Calculated properties

r²SCAN+rVV10 predicts that monoclinic Tl2HgCl8 (C2/m, no. 12) (orbitals: Cl Hg Tl) has a calculated offset of the lowest direct gap above the band gap Eg in a free-standing single layer of 0.00 eV, a depth of the highest occupied state below the vacuum level in an isolated layer of 7.94 eV, a ΔE_vac across an isolated layer of 0.00 eV, a calculated band gap increase from bulk to freestanding monolayer of 0.54 eV and a net magnetic moment per unit area of a freestanding monolayer of 0 μB per nm².